| crystal | case | method | remark | result |
|---|---|---|---|---|
| amorphous oxide of In and Ga in the atomic ratio 1:5 | O atom (bonded to 3 Ga; 3.48 Å from the defect) at an O vacancy holding two H (charge 0; as two H on metals; the missing O was bonded to 3 Ga; nearest metals Ga at 1.9 Å, Ga at 2.0 Å, Ga at 2.1 Å, Ga at 3.7 Å and Ga at 3.9 Å) | LAK on r²SCAN geometries | such values missed their lab check; a learned potential made the glass | quadrupole coupling C_Q of ¹⁷O 4.96 MHz |
| amorphous In-Zn oxide (In:Zn = 1:2) | O atom (of a hydroxyl; neighbours In at 2.22 Å (which has 6 O), In at 2.23 Å (6 O); H at 0.968 Å; 0.97 Å from the defect) at interstitial H (charge -1; as a hydroxyl; nearest metals In at 2.5 Å, In at 2.6 Å, In at 2.8 Å, In at 2.9 Å and In at 3.3 Å) | HSE06 on r²SCAN geometries | such values missed their lab check; a learned potential made the glass; metals trap two of the electrons, and in HSE06 such forms are almost never as stable as charge +1; includes a lasting rearrangement of the glass | quadrupole coupling C_Q of ¹⁷O -7.06 MHz; field-gradient asymmetry η 0.24 |
| In-Ga-Zn oxide (amorphous, 2:3:1 metal atomic ratio) | O atom (bonded to 1 In and 2 Ga; 2.84 Å from the defect) at interstitial H (charge +1; as a hydroxyl; nearest metals Ga at 2.3 Å, Ga at 2.6 Å, In at 2.6 Å, In at 3.0 Å and Ga at 3.0 Å) | LAK on r²SCAN geometries | such values missed their lab check; a learned potential made the glass | quadrupole coupling C_Q of ¹⁷O 4.90 MHz |
| amorphous oxide of Ga and Zn in the atomic ratio 5:1 | O atom (bonded to 3 Ga; 3.53 Å from the defect) at interstitial H (charge -1; as a hydroxyl; nearest metals Ga at 2.4 Å, Ga at 2.6 Å, Zn at 2.7 Å, Ga at 3.0 Å and Ga at 3.2 Å) | r²SCAN | such values missed their lab check; a learned potential made the glass; metals trap two of the electrons; includes a lasting rearrangement of the glass | quadrupole coupling C_Q of ¹⁷O 7.09 MHz; field-gradient asymmetry η 0.15 |
| amorphous In-Ga-Zn oxide (In:Ga:Zn = 3:2:1) | O atom (bonded to 2 In and 1 Ga; 2.77 Å from the defect) (the lower in coupling of 2 such) at an O vacancy (charge +2; the missing O was bonded to 2 In and 1 Ga; nearest metals Ga at 2.1 Å, In at 2.4 Å, In at 2.4 Å, In at 3.5 Å and Ga at 3.7 Å) | HSE06 on r²SCAN geometries | such values missed their lab check; a learned potential made the glass | quadrupole coupling C_Q of ¹⁷O 3.94 MHz |
| In-Ga-Zn oxide (amorphous, 1:1:2 metal atomic ratio) | O atom (bonded to 1 In, 1 Ga and 1 Zn; to 1 In, 1 Ga and 2 Zn without the defect; 2.45 Å from the defect) at an O vacancy (charge +2; the missing O was bonded to 2 In, 1 Ga and 1 Zn; nearest metals In at 2.3 Å, Zn at 2.5 Å, Ga at 2.8 Å, In at 2.8 Å and Ga at 3.0 Å) | HSE06 on r²SCAN geometries | such values missed their lab check; a learned potential made the glass | quadrupole coupling C_Q of ¹⁷O 5.18 MHz |
| In-Ga-Zn oxide (amorphous, 1:4:1 metal atomic ratio) | O atom (bonded to 2 Ga and 1 Zn at 1.86 to 1.91 Å), undefected host, quenched structure no. 7 | r²SCAN with semicore states | such values missed their lab check; a learned potential made the glass | quadrupole coupling C_Q of ¹⁷O 5.78 MHz |
| amorphous oxide of In and Ga in the atomic ratio 2:1 | O atom (bonded to 3 In and 1 Ga at 1.89 to 2.44 Å), undefected host, quenched structure no. 6 | LAK on r²SCAN geometries | such values missed their lab check; a learned potential made the glass | quadrupole coupling C_Q of ¹⁷O -2.64 MHz |
| a-Ga₂O₃ | O atom (bonded to 3 Ga at 1.87 to 1.88 Å), undefected host, quenched structure no. 8 | r²SCAN with semicore states | such values missed their lab check; a learned potential made the glass | quadrupole coupling C_Q of ¹⁷O 5.39 MHz |
| amorphous oxide of In and Ga in the atomic ratio 1:1 | O atom (bonded to 2 In and 1 Ga; 2.96 Å from the defect) at an O vacancy (charge +2; the missing O was bonded to 3 In and 1 Ga; nearest metals In at 2.4 Å, In at 2.5 Å, Ga at 2.7 Å, In at 2.7 Å and Ga at 3.2 Å) | HSE06 on r²SCAN geometries | such values missed their lab check; a learned potential made the glass; the structure isn't a minimum in HSE06 | quadrupole coupling C_Q of ¹⁷O 5.34 MHz |
| a-InGaZnO₄ | O atom (bonded to 2 In, 1 Ga and 1 Zn; 2.91 Å from the defect) at an O vacancy holding one H (charge -1; as H on metal; the missing O was bonded to 1 In, 1 Ga and 1 Zn; nearest metals Zn at 1.7 Å, In at 1.9 Å, Ga at 2.3 Å, Ga at 2.6 Å and Ga at 3.1 Å) | r²SCAN | such values missed their lab check; a learned potential made the glass; it may ionize in a larger cell; metals trap two of the electrons, and in HSE06 such forms are almost never as stable as charge +1 | quadrupole coupling C_Q of ¹⁷O -1.59 MHz; field-gradient asymmetry η 0.77 |
| amorphous oxide of Ga and Zn in the atomic ratio 2:1 | O atom (bonded to 3 Ga at 1.81 to 1.88 Å), undefected host, quenched structure no. 4 | LAK on r²SCAN geometries | such values missed their lab check; a learned potential made the glass | quadrupole coupling C_Q of ¹⁷O 4.70 MHz |
| amorphous oxide of Ga and Zn in the atomic ratio 1:5 | O atom (bonded to 1 Ga and 2 Zn; 2.91 Å from the defect) at an O vacancy holding two H (charge 0; as two H on metals; the missing O was bonded to 1 Ga and 3 Zn; nearest metals Ga at 1.6 Å, Zn at 2.1 Å, Zn at 2.2 Å, Zn at 3.0 Å and Zn at 3.5 Å) | r²SCAN | such values missed their lab check; a learned potential made the glass; includes a lasting rearrangement of the glass | quadrupole coupling C_Q of ¹⁷O 5.22 MHz; field-gradient asymmetry η 0.60 |
| In-Ga-Zn oxide (amorphous, 3:1:1 metal atomic ratio) | O atom (bonded to 2 In, 1 Ga and 1 Zn at 1.86 to 2.48 Å), undefected host, quenched structure no. 6 | LAK on r²SCAN geometries | such values missed their lab check; a learned potential made the glass | quadrupole coupling C_Q of ¹⁷O -3.22 MHz |
| amorphous oxide of Ga and Zn in the atomic ratio 1:2 | O atom (bonded to 4 Zn; 3.96 Å from the defect) at an O vacancy (charge +2; the missing O was bonded to 1 Ga and 2 Zn; nearest metals Zn at 2.1 Å, Zn at 2.1 Å, Ga at 2.5 Å, Zn at 2.9 Å and Zn at 3.3 Å) | r²SCAN | such values missed their lab check; a learned potential made the glass; includes a lasting rearrangement of the glass | quadrupole coupling C_Q of ¹⁷O -2.55 MHz; field-gradient asymmetry η 0.56 |
| In-Ga-Zn oxide (amorphous, 5:1:3 metal atomic ratio) | O atom (bonded to 2 In and 1 Zn; to 3 In and 1 Zn without the defect; 3.34 Å from the defect) at interstitial H (charge +1; as a hydroxyl; nearest metals In at 2.5 Å, Ga at 2.5 Å, Zn at 2.9 Å, In at 2.9 Å and In at 3.1 Å) | LAK on r²SCAN geometries | such values missed their lab check; a learned potential made the glass; includes a lasting rearrangement of the glass | quadrupole coupling C_Q of ¹⁷O 4.48 MHz |